Calculated properties

Crystal  Symmetry  Functional  Remark  Bulk/shear modulus ratio  Longitudinal wave velocity [km/s]  S-wave velocity V_S [km/s]  Mean sound velocity v_m [km/s]  Debye temp. [K]  Amorphous limit of the lattice thermal conductivity [W/m-K]
tetragonal SmMn4Al8  I4/mmm  DFT-r2SCAN  metallic, and in good metals electrons carry most of the heat  1.18  6.50  4.10  4.51  537  1.3
SrPdCuAl5  Imm2  DFT-r2SCAN  metallic, and in good metals electrons carry most of the heat  1.48  5.99  3.57  3.95  446  1.0
hexagonal YPt4In4  P63/mmc  DFT-r2SCAN  metallic, and in good metals electrons carry most of the heat  2.86  3.99  1.95  2.19  240  0.59
cubic perovskite cesium magnesium fluoride  -  DFT-r2SCAN  -  1.70  5.19  2.98  3.31  402  1.0
monoclinic Bi2OF4  C2/c  DFT-r2SCAN  -  1.86  3.27  1.83  2.04  251  0.66
Ag2GaBS4  I-4  DFT-r2SCAN  -  3.74  4.83  2.14  2.42  271  0.72
orthorhombic Ag(NH3)CN  Pbcm  r²SCAN+rVV10  -  2.95  3.08  1.49  1.67  226  0.70
CsFe(HPO4)F2  C2221  r²SCAN+U  -  1.87  4.77  2.66  2.97  364  0.95
hexagonal La2Cu2SnSi  P-6m2  DFT-r2SCAN  metallic, and in good metals electrons carry most of the heat  2.02  4.44  2.42  2.70  281  0.63
spinel zinc cobaltite  -  r²SCAN+U  -  2.43  7.54  3.89  4.35  614  1.9
orthorhombic ScVRh2Sb2  Pmn21  DFT-r2SCAN  -  2.45  5.28  2.71  3.04  337  0.83
cubic CuPd5Se8  F-43m  DFT-r2SCAN  metallic, and in good metals electrons carry most of the heat  4.43  4.12  1.71  1.94  210  0.56